DFT results

tungsten-doped α-Ga₂O₃ (R-3c), 6.25% Ga-site substitution, 2.6×10²¹ cm⁻³, periodic array of neutral dopants, at the undoped r2SCAN lattice, site symmetry 3 / DFT-r2SCAN (remark: not checked against measurements) / mean nearest-neighbour distance of tungsten: 2.087 Å / shortest nearest-neighbour bond length at the tungsten atom: 2.063 Å / longest W nearest-neighbor bond length: 2.112 Å / W off-center displacement: 0.05 Å / magnetic moment per dopant atom: 3 μ_B / average bond length of the replaced host atom before doping: 1.999 Å